According to r2SCAN molecular dynamics, the recoil ejection of Ti from the surface of O-substituted TiN(100) (11.2 O per nm² on N sites), initially bare (single trajectory, Ti bonded to 5 O atoms of the slab and 0.88 Å lower than the highest atom, given 5.955 eV of kinetic energy along the outward normal, 0.71 nm² supercell, T = 0 K) has a normal translational energy En of Ti at time 10.56 fs of 5.22 eV, a normal translational energy En of Ti at time 22.78 fs of 4.28 eV, a normal translational energy En of Ti at time 36.54 fs of 3.13 eV, a normal translational energy En of Ti at time 49.93 fs of 2.30 eV, a normal translational energy En of Ti at time 69.58 fs of 1.54 eV and a normal translational energy En of Ti at time 92.04 fs of 0.98 eV.